Computed values

A vanadium dopant on a B site in c-boron nitride (M_tot = 1 μ_B at q = +1, M_tot = 2 μ_B at q = 0) was studied in DD-r²SCAN (remark: such values missed their lab check), where its vertical emission energy if radiative (electron capture at charge +1) equals 3.97 eV, its vertical photoionization energy (electron release from charge 0) equals 5.08 eV, its vertical emission energy if radiative (hole capture at charge 0) equals 1.60 eV and its vertical photoionization energy (hole release from charge +1) equals 2.71 eV.
A Na_Al center in alpha-alumina (M_tot = 3 μ_B at q = +1, M_tot = 2 μ_B at q = 0) was studied in HISS (remark: the spin is unsure; such values missed their lab check), where its vertical emission energy if radiative (electron capture at charge +1) equals 6.58 eV and its vertical photoionization energy (hole release from charge +1) equals 2.87 eV.
Within HISS, the (v_C + F_C) complex in 4H-silicon carbide (both on k sites of C, spin moment 1 μB in charge state 0 and 0 μB in charge state -1) (remark: such values missed their lab check) is found to have a vertical emission energy if radiative (electron capture at charge 0) of 0.36 eV, a vertical photoionization energy (electron release from charge -1) of 1.85 eV, a vertical emission energy if radiative (hole capture at charge -1) of 1.83 eV and a vertical photoionization energy (hole release from charge 0) of 3.32 eV.
A Sb_Ga center in gallium arsenide (GaAs) (M_tot = 0 μ_B at q = +2, M_tot = 1 μ_B at q = +1) was studied in DFT-HSE06 (remark: such energies were too low in their lab check), where its vertical emission energy if radiative (electron capture at charge +2) equals 0.39 eV, its vertical photoionization energy (electron release from charge +1) equals 0.75 eV, its vertical emission energy if radiative (hole capture at charge +1) equals 0.60 eV and its vertical photoionization energy (hole release from charge +2) equals 0.96 eV.
An Al_Y center in cubic yttrium oxide in Ia3̄, No. 206 (at the Y site with 6 O neighbors (average distance 2.28 Å), spin moment 1 μB in the +1 charge state and 0 μB in the 0 charge state) was studied in HISS (remark: the host also self-traps holes; such values missed their lab check), where its vertical emission energy if radiative (hole capture at charge 0) equals 0.08 eV and its vertical photoionization energy (hole release from charge +1) equals 2.83 eV.
Within HISS, an Al_Sn center in rutile tin dioxide (M_tot = 2 μ_B at q = +1, M_tot = 1 μ_B at q = 0) (remark: such values missed their lab check) is found to have a vertical emission energy if radiative (electron capture at charge +1) of 1.61 eV and a vertical photoionization energy (hole release from charge +1) of 2.44 eV.
The (v_Ga + Cd_Ga) complex in gallium nitride (GaN) (M_tot = 2 μ_B at q = -2, M_tot = 1 μ_B at q = -3) was studied in HISS (remark: the pair isn't bound at some charges; such values missed their lab check), where its vertical emission energy if radiative (electron capture at charge -2) equals 0.76 eV, its vertical photoionization energy (electron release from charge -3) equals 2.19 eV, its vertical emission energy if radiative (hole capture at charge -3) equals 1.87 eV and its vertical photoionization energy (hole release from charge -2) equals 3.29 eV.
Within DD-r²SCAN, S on O's site next to Zr on Si's site in alpha-quartz SiO2 in P3221 (net spin 1 μB at charge +3 and 0 μB at charge +2, in a metastable form at charge +3) (remark: it has rearranged away from the named sites; an unsure charge correction; such values missed their lab check) is found to have a vertical emission energy if radiative (electron capture at charge +3) of 7.66 eV, a vertical photoionization energy (electron release from charge +2) of 10.34 eV, a vertical emission energy if radiative (hole capture at charge +2) of 0.24 eV and a vertical photoionization energy (hole release from charge +3) of 2.92 eV.
A P_O center in beta-gallium oxide (at the O site with 4 Ga neighbors (average distance 2.01 Å), spin moment 1 μB in the +4 charge state and 0 μB in the +3 charge state) was studied in HISS (remark: it has rearranged away from the named sites; one charge is never the lowest (negative U); the same atoms are lower as another defect; an unsure charge correction; the host also self-traps holes; such values missed their lab check), where its vertical emission energy if radiative (hole capture at charge +3) equals 0.71 eV and its vertical photoionization energy (hole release from charge +4) equals 4.18 eV.
The (Sn_In + Li_Zn) complex in IGZO (InGaZnO₄) in P2/m, No. 10 (cations ordered, In site, first shell of 6 O with mean distance 2.19 Å, m_tot = 2 μB at q = +2 and 1 μB at q = +1) was studied in DFT-HSE06 (remark: the pair isn't bound at some charges; one charge would lose its carrier to a band; such energies were too low in their lab check), where its vertical emission energy if radiative (electron capture at charge +2) equals 1.88 eV and its vertical photoionization energy (hole release from charge +2) equals 1.14 eV.
Within DD-r²SCAN, a Zn_Zr center in monoclinic zirconia in P2₁/c, No. 14 (M_tot = 2 μ_B at q = +2, M_tot = 1 μ_B at q = +1) (remark: the same atoms are lower as another defect; one charge is never the lowest (negative U); such values missed their lab check) is found to have a vertical emission energy if radiative (electron capture at charge +2) of 3.48 eV.
Within DFT-r2SCAN, the (v_N + Hf_Si) complex in β-silicon nitride in P6₃/m, No. 176 (at the N site with 3 Si neighbors (average distance 1.73 Å), spin moment 1 μB in the +2 charge state and 0 μB in the +1 charge state) (remark: one charge is never the lowest (negative U); one charge would lose its carrier to a band; such energies were too low in their lab check) is found to have a vertical emission energy if radiative (electron capture at charge +2) of 3.73 eV and a vertical photoionization energy (hole release from charge +2) of 1.25 eV.
Within DD-r²SCAN, a vacancy of Zn in zinc-blende ZnSe in F-43m (net spin 0 μB at charge 0 and 1 μB at charge -1, in a metastable form at charge -1) (remark: such values missed their lab check) is found to have a vertical emission energy if radiative (electron capture at charge 0) of 0.15 eV and a vertical photoionization energy (hole release from charge 0) of 2.66 eV.
W on Hf's site in HfO2 in Pca21 (net spin 1 μB at charge +1 and 2 μB at charge 0) was studied in DFT-r2SCAN (remark: such energies were too low in their lab check), where its vertical emission energy if radiative (electron capture at charge +1) equals 1.33 eV, its vertical photoionization energy (electron release from charge 0) equals 3.07 eV, its vertical emission energy if radiative (hole capture at charge 0) equals 1.86 eV and its vertical photoionization energy (hole release from charge +1) equals 3.61 eV.
Within HISS, the (Zn_Si + Se_Si) complex in silicon (Si) (M_tot = 1 μ_B at q = +1, M_tot = 0 μ_B at q = 0) (remark: such values missed their lab check) is found to have a vertical emission energy if radiative (electron capture at charge +1) of 1.08 eV and a vertical photoionization energy (hole release from charge +1) of 0.34 eV.
A Hᵢ center in cuprous oxide (Cu₂O) in Pn3̄m, No. 224 (net magnetization 1 μB (q = 0), 0 μB (q = -1), metastable geometry for q = 0) was studied in DFT-r2SCAN (remark: such energies were too low in their lab check), where its vertical emission energy if radiative (electron capture at charge 0) equals 0.35 eV, its vertical photoionization energy (electron release from charge -1) equals 0.56 eV, its vertical emission energy if radiative (hole capture at charge -1) equals 0.23 eV and its vertical photoionization energy (hole release from charge 0) equals 0.44 eV.
A Sc_Hf center in ordered Hf₀.₅Zr₀.₅O₂ in Pc, No. 7 (M_tot = 2 μ_B at q = +1, M_tot = 1 μ_B at q = 0) was studied in DFT-r2SCAN (remark: the same atoms are lower as another defect; one charge would lose its carrier to a band; such energies were too low in their lab check), where its vertical emission energy if radiative (electron capture at charge +1) equals 3.73 eV.
Mg on Al's site in wurtzite AlN in P63mc (net spin 1 μB at charge 0 and 0 μB at charge -1) was studied in DFT-HSE06 (remark: such energies were too low in their lab check), where its vertical emission energy if radiative (electron capture at charge 0) equals 4.12 eV and its vertical photoionization energy (hole release from charge 0) equals 1.47 eV.
A vanadium dopant on a La site in hexagonal lanthanum oxide (M_tot = 1 μ_B at q = +1, M_tot = 2 μ_B at q = 0) was studied in DFT-r2SCAN (remark: the host also self-traps holes; such energies were too low in their lab check), where its vertical emission energy if radiative (hole capture at charge 0) equals 1.34 eV and its vertical photoionization energy (hole release from charge +1) equals 3.75 eV.
Within DD-r²SCAN, P on Ge's site next to a vacancy of Si in zinc-blende SiGe in F-43m (an ordered alloy, net spin 1 μB at charge 0 and 2 μB at charge -1) (remark: the spin is unsure; such values missed their lab check) is found to have a vertical emission energy if radiative (electron capture at charge 0) of 0.53 eV, a vertical photoionization energy (electron release from charge -1) of 0.80 eV, a vertical emission energy if radiative (hole capture at charge -1) of 0.29 eV and a vertical photoionization energy (hole release from charge 0) of 0.57 eV.
Al on As's site in zinc-blende AlAs in F-43m (net spin 0 μB at charge +4 and 1 μB at charge +3) was studied in HISS (remark: one charge is never the lowest (negative U); such values missed their lab check), where its vertical emission energy if radiative (electron capture at charge +4) equals 1.48 eV and its vertical photoionization energy (hole release from charge +4) equals 0.90 eV.
Zn on In's site next to a vacancy of In in bixbyite In2O3 in Ia-3 (on the In site with 6 O neighbours at a mean 2.18 Å and the In site with 6 O neighbours at a mean 2.19 Å, net spin 2 μB at charge 0 and 1 μB at charge -1) was studied in DD-r²SCAN (remark: the host also self-traps holes; such values missed their lab check), where its vertical emission energy if radiative (hole capture at charge -1) equals 0.63 eV.
A Fe_Zn center in zinc telluride (ZnTe) (M_tot = 4 μ_B at q = 0, M_tot = 3 μ_B at q = -1) was studied in HISS (remark: such values missed their lab check), where its vertical emission energy if radiative (electron capture at charge 0) equals 0.45 eV, its vertical photoionization energy (electron release from charge -1) equals 0.73 eV, its vertical emission energy if radiative (hole capture at charge -1) equals 1.90 eV and its vertical photoionization energy (hole release from charge 0) equals 2.18 eV.
Within HISS, Ir on Ti's site in rutile TiO2 in P42/mnm (net spin 2 μB at charge +3 and 3 μB at charge +2) (remark: the spin is unsure; depends on the cell's size; such values missed their lab check) is found to have a vertical emission energy if radiative (electron capture at charge +3) of 2.64 eV.